Calculated properties

| crystal | case | theory | remark | shortest interfacial O–Ir bond, adsorbate O to surface Ir [Å] | max. O-O bond length (adsorbate) [Å] |
|---|---|---|---|---|---|
| O3 on the (211) surface of iridium precovered with 9.1 oxygen atoms per nm² | in-plane cell area 1.09 nm² | rev-vdW-DF2 | the layer rearranges into a higher form than its reference, and a lower one may exist; an adsorbed state may be short-lived; it may split as it lands; the layer has a lower arrangement that the search missed; the search may have missed a lower arrangement of the layer | 1.93 | 1.52 |